Calculated properties

crystal & symmetry & system & functional & remark & result \\
\hline
DB_As (back bonds to two Ga) near the interface between Al$_2$O$_3$ and (001)-oriented GaAs with As termination & - & 0.7 Å deep in GaAs, interface 1, top As-terminated GaAs(001)/Al$_2$O$_3$ interface & HSE06 hybrid DFT & one site in one model; a metastable level; this method failed its lab check on Si and SiC & 0/-1 trap level above the valence band edge of amorphous Al$_2$O$_3$ 4.65 eV; trap level (0/-1) below E$_C$ of a-Al$_2$O$_3$ 0.79 eV \\
Ba$_3$Cd$_2$Sb$_4$ & C2/m, No. 12 & structure optimized with r2SCAN, axes chosen so that a > c > b & r²SCAN + Boltzmann transport with a constant mean free path & this method missed its lab check; without dispersion, so weakly bound layers or chains may lie too far apart; its Fermi surface is small, so slight doping could change this greatly; so anisotropic that a polycrystal's value can lie far from the mean & effective carrier density derived from the magnitude of the averaged Hall coefficient at 295 K 0.0808 ×10²² cm⁻³; ratio of Hall mobility to mean free path (in nm) at 295 K 4.50 cm2/V·s \\